According to r2SCAN+D3(BJ)-ATM, orthorhombic BiInCdMg [Pmmm, #47] has a volume of 25.0 Å³ per atom.
At the MACE-MPA-0 (machine-learned potential) level, monoclinic AlIn3NP3 [Cm, #8] shows a volume of 21.4 Å³ per atom.
According to HSE06+D3(BJ), rhombohedral CaI2 [R-3m, #166] has a volume of 38.2 Å³ per atom.
At the DFT (PBEsol) level, orthorhombic VCs3O2S2 [Imm2, #44] shows a volume of 31.9 Å³ per atom.
At the optPBE-vdW level, infinite-layer CuSrO2 shows a volume of 13.7 Å³ per atom.
At the PET-OMat-S (machine-learned potential) level, orthorhombic Cd4BeSeTe4 [Imm2, #44] shows a volume of 31.9 Å³ per atom.
According to DFT (PBEsol), tetragonal NiRh2HgC [P4/mmm, #123] has a volume of 12.7 Å³ per atom.
According to DFT (PBEsol), tetragonal Al2InP2N [I-4m2, #119] has a volume of 17.6 Å³ per atom.
At the r2SCAN meta-GGA level, tetragonal Ga2SeI4 [I4/mmm, #139] shows a volume of 37.7 Å³ per atom.
According to GAM, orthorhombic PtRhWV [Pmmm, #47] has a volume of 14.5 Å³ per atom.
According to SevenNet-l3i5 (machine-learned potential), trigonal YLaCN2O2 [P3m1, #156] has a volume of 15.5 Å³ per atom.
At the PET-OMAD-S (machine-learned potential) level, rhombohedral AgIn4LaS8 [R3m, #160] shows a volume of 23.7 Å³ per atom.
According to vdW-DF3-opt2, monoclinic Pb3Ca2O8 [C2/m, #12] has a volume of 15.4 Å³ per atom.
According to HSE06 hybrid DFT, Nb2MoRu4Rh [P4/mmm] has a volume of 14.6 Å³ per atom.
At the PBE0-1/3 level, LiInSnTe3Se [P1] shows a volume of 33.2 Å³ per atom.
At the r2SCAN+rVV10 level, trigonal Hf3SSe3Te2 [P3m1, #156] shows a volume of 26.5 Å³ per atom.